DFT results

Compound; Space group; Case; measured; Functional; Remark; Result
monoclinic Al5PSb2As2; Cm, monoclinic; -; -; WC; -; conduction-band effective mass 0.34 m_e
CePtIn; P-62m; (10-10) surface, 13.0 Å film; -; PBEsol; -; E_vac − E_F 3.07 eV
rhombohedral CaYSeS; R3m, rhombohedral; (11-20) facet, 5.9 Å thick film; -; r2SCAN+rVV10; -; E_vac − E_F 2.41 eV
cubic intermetallic Hf6PtSn; Pm-3, cubic; Ir on the Pt site (Ir_Pt), site fraction 1/4; -; r2SCAN+SOC; doubtful: it includes the strain energy of another functional's geometry; substitution energy E_sub 0.48 eV
trigonal Sc3N2 (scandium nitride); P-3m1, trigonal; neutral vacancy on the Sc sublattice (V_Sc) (3-fold site), 35-atom supercell; -; PBEsol; -; average DOS within approximately ±0.4 eV of the Fermi level 0.429 states/eV per atom
orthorhombic Ca3LaGe2 (calcium lanthanum germanide); Pmc21, orthorhombic; (110) facet, 4.2 Å thick film; -; r2SCAN+D3(BJ)-ATM; -; average DOS within approximately ±0.2 eV of the Fermi level 0.603 states/eV per atom
tetragonal intermetallic YNi2Zn4; P42/mnm, tetragonal; (001) facet, 6.0 Å thick film; -; optPBE-vdW; -; average DOS within approximately ±0.2 eV of the Fermi level 0.514 states/eV per atom
monoclinic Sc4SiGe3; Cm, monoclinic; -; -; MACE-MPA-0 (machine-learned potential); -; "G_Hill 66.63 GPa; modulus of elasticity (Hill average) 160.0 GPa; maximum zone-centre phonon frequency ω_max of the modelled cell 291.0 cm⁻¹; ΔE_mix vs. Cmcm ScSi and Cmcm ScGe 6.204 meV/atom; Poisson's ratio (Voigt–Reuss–Hill average) 0.201; speed of sound (longitudinal, polycrystalline) 6.174 km s⁻¹"
rhombohedral HgZn2S2Se; R3m, rhombohedral; -; -; HSE06; -; theoretical lowest direct band-gap energy E_dir 1.021 eV
orthorhombic Hf2N2Se; Immm, orthorhombic; (100) facet, 7.1 Å thick film; -; HSE06; -; E_vac − E_VBM 4.49 eV
tetragonal intermetallic VNi2Al3; P4/mmm, tetragonal; neutral vacancy on the Al sublattice (v_Al) (13-fold site), 24-atom supercell; -; vdW-DF2; -; average DOS within approximately ±0.4 eV of the Fermi level 0.662 states/eV per atom
monoclinic intermetallic Ca2Pd2Cu; C2/m, monoclinic; Pt on the Pd site (Pt_Pd), site fraction 1/12; -; HSE03; -; average DOS within approximately ±0.4 eV of the Fermi level 0.295 states/eV per atom
trigonal intermetallic Y3Zn2Ag; P-3m1, trigonal; -; -; r2SCAN; -; V/N 23.1 Å³ per atom
orthorhombic intermetallic YNiGa; Pnma, orthorhombic; neutral Ni on the Y site (Ni_Y), vs. pure elements, 24 atoms/cell; -; r2SCAN; -; ΔE_f 2.59 eV
La4PtNiPd2; Pmm2; -; -; PET-OMat-S (machine-learned potential); -; incompressibility 65 GPa
orthorhombic intermetallic Co2Cu5; Immm, orthorhombic; -; -; MEAM (force field); -; "G_Hill 58.71 GPa; modulus of elasticity (Hill average) 156.7 GPa; Poisson's ratio (Voigt–Reuss–Hill average) 0.335; speed of sound (longitudinal, polycrystalline) 5.190 km s⁻¹; polycrystalline transverse sound velocity 2.586 km s⁻¹; Debye temperature from elastic wave velocities 379.8 K"
orthorhombic SrZnOTe; Cmc21, orthorhombic; (100) facet, 10.6 Å thick film; -; HSE06; -; theoretical lowest direct band-gap energy E_dir 2.997 eV
Mg3MoO6; R3; -; -; HSE06; -; "theoretical widest gap in the density of states around E_F 3.853 eV; theoretical E_LUMO − E_HOMO 3.853 eV"
orthorhombic intermetallic AgAu3Al2; Amm2, orthorhombic; -; -; PBEsol; -; average DOS within approximately ±0.4 eV of the Fermi level 0.233 states/eV per atom
tetragonal BaSr2SnO (barium strontium tin oxide); P4/mmm, tetragonal; -; -; r2SCAN; doubtful: two programs disagree under PBEsol; "unit-cell edge length c 5.361 Å; average bond length from Ba to its 2 closest atoms 2.681 Å"
cementite-type Cr3C; -; (010) facet, 9.9 Å thick film; -; HSE06; doubtful: it includes the strain energy of another functional's geometry; surface formation energy 3.72 J/m2
orthorhombic GeS2; Fdd2, orthorhombic; Rh on the Ge site (Rh_Ge) (site 2 of 2), site fraction 1/12; undoped GeS2 (amorphous): optical gap 3.07 eV; r2SCAN; -; "theoretical widest gap in the density of states around E_F 0.623 eV; theoretical E_LUMO − E_HOMO 0.526 eV"
tetragonal SrPd2InSi (strontium palladium indium silicide); P4/nmm, tetragonal; -; -; HSE06; -; average DOS within approximately ±0.4 eV of the Fermi level 0.440 states/eV per atom
tetragonal In2Al3N5 (indium aluminum nitride); I-4m2, tetragonal; neutral Al on the In site (Al_In), vs. pure elements, 50 atoms/cell; -; HSE06; doubtful: it includes the strain energy of another functional's geometry; ΔE_f -3.11 eV